Calculated properties

Crystal & Space group & System & Functional & Result \\
\hline
Ga4AlP4Sb & Imm2 & -1% biaxial strain in the (001) plane & MACE-MPA-0 (machine-learned potential) & total energy per atom referenced to zero strain 1.539 meV atom⁻¹; mean in-plane stress σ∥ (positive = tensile) -1.105 GPa \\
monoclinic RbCdIrBr4Cl2 & C2 & +3.6% biaxial (100) strain at constant perpendicular cell length & PBEsol & total energy per atom referenced to zero strain 8.213 meV atom⁻¹; mean in-plane stress σ∥ (positive = tensile) 1.028 GPa \\
monoclinic PbCdSn2Se4 & C2/m & ε_biax = +3% in the (010) plane & PET-OMat-S (machine-learned potential) & total energy per atom referenced to zero strain 9.947 meV atom⁻¹; mean in-plane stress σ∥ (positive = tensile) 1.884 GPa \\
tetragonal AlBP2 & P-4m2 & -0.5% axial strain in the [110] direction & PBEsol+D3(BJ) & total energy per atom referenced to zero strain 0.155 meV atom⁻¹; tension-positive uniaxial stress -0.610 GPa \\
rhombohedral KSr2O6I & R-3 & ε_biax = -1.5% in the (11-20) plane & SevenNet-l3i5 (machine-learned potential) & total energy per atom referenced to zero strain 2.010 meV atom⁻¹; mean in-plane stress σ∥ (positive = tensile) -1.346 GPa \\
rhombohedral Ag2TlBiCl6 & R3 & ε_biax = +3% in the (0001) plane & r2SCAN+SOC & total energy per atom referenced to zero strain 4.104 meV atom⁻¹; mean in-plane stress σ∥ (positive = tensile) 0.794 GPa \\
beta-cristobalite SiO2 & I-42d & +1.6% biaxial strain in the (001) plane, other dimensions held & r2SCAN & total energy per atom referenced to zero strain 0.725 meV atom⁻¹; mean in-plane stress σ∥ (positive = tensile) 0.745 GPa \\
ScIn2N3 & P-3m1 & -2.25% biaxial strain in the (0001) plane, other dimensions held & SevenNet-0 (machine-learned potential) & total energy per atom referenced to zero strain 16.49 meV atom⁻¹; mean in-plane stress σ∥ (positive = tensile) -9.771 GPa \\
LiZrPtIn & F-43m & +2% biaxial strain in the (001) plane, other dimensions held & AM05 & total energy per atom referenced to zero strain 12.10 meV atom⁻¹; mean in-plane stress σ∥ (positive = tensile) 5.434 GPa \\
SnSi3 & P-4m2 & -1.5% uniaxial strain along [100] & r2SCAN & total energy per atom referenced to zero strain 2.285 meV atom⁻¹; tension-positive uniaxial stress -2.118 GPa \\
trigonal Cd3Hg3Se5Te & P3m1 & ε_biax = -1.5% in the (10-10) plane & PET-OMat-S (machine-learned potential) & total energy per atom referenced to zero strain 2.676 meV atom⁻¹; mean in-plane stress σ∥ (positive = tensile) -0.935 GPa \\
33R-SiC & R3m & ε_biax = +1.5% in the (0001) plane & r2SCAN & total energy per atom referenced to zero strain 8.745 meV atom⁻¹; mean in-plane stress σ∥ (positive = tensile) 8.775 GPa \\
LiF & Fm-3m & -1.6% biaxial strain in the (110) plane & PET-OMat-S (machine-learned potential) & total energy per atom referenced to zero strain 1.858 meV atom⁻¹; mean in-plane stress σ∥ (positive = tensile) -2.312 GPa \\
tetragonal GeSi3 & P-4m2 & +0.8% axial strain in the [100] direction & PBEsol & total energy per atom referenced to zero strain 0.617 meV atom⁻¹; tension-positive uniaxial stress 1.196 GPa \\
orthorhombic InBiO4 & Cmmm & ε_biax = -1.5% in the (001) plane & r2SCAN & total energy per atom referenced to zero strain 4.454 meV atom⁻¹; mean in-plane stress σ∥ (positive = tensile) -3.607 GPa \\
Mg3N2 & R-3c & +0.5% uniaxial strain along [0001] & PBEsol & total energy per atom referenced to zero strain 0.149 meV atom⁻¹; tension-positive uniaxial stress 0.869 GPa \\
rhombohedral CdCN2 & R-3m & sheared by +1.5% between the [0001] and [11-20] axes & N12 & total energy per atom referenced to zero strain 0.220 meV atom⁻¹; shearing stress (τ) 0.223 GPa \\
orthorhombic CoB & Pnma & +3% biaxial (010) strain at constant perpendicular cell length & HSE06 & total energy per atom referenced to zero strain 29.91 meV atom⁻¹; mean in-plane stress σ∥ (positive = tensile) 20.01 GPa \\
trigonal Sc2InGaO6 & P-3m1 & -3% axial strain in the [0001] direction & r2SCAN & total energy per atom referenced to zero strain 8.708 meV atom⁻¹; tension-positive uniaxial stress -7.296 GPa \\
rhombohedral In3AlPAs3 & R3m & -3% axial strain in the [1-100] direction & MACE-MPA-0 (machine-learned potential) & total energy per atom referenced to zero strain 5.127 meV atom⁻¹; tension-positive uniaxial stress -1.977 GPa \\
CuSi2P3 & Imm2 & -1% biaxial strain in the (100) plane & PET-OMAD-S (machine-learned potential) & total energy per atom referenced to zero strain 1.851 meV atom⁻¹; mean in-plane stress σ∥ (positive = tensile) -1.703 GPa \\
B2NP & P-4m2 & +2.4% biaxial strain in the (110) plane, other dimensions held & PBEsol & total energy per atom referenced to zero strain 17.39 meV atom⁻¹; mean in-plane stress σ∥ (positive = tensile) 13.10 GPa \\
rhombohedral SrLa2SnO6 & R-3 & -1.5% axial strain in the [11-20] direction & PBEsol & total energy per atom referenced to zero strain 1.595 meV atom⁻¹; tension-positive uniaxial stress -2.167 GPa \\
rhombohedral ZnS & R3m & ε_biax = +1.5% in the (0001) plane & Stillinger-Weber (force field) & total energy per atom referenced to zero strain 2.545 meV atom⁻¹; mean in-plane stress σ∥ (positive = tensile) 1.374 GPa \\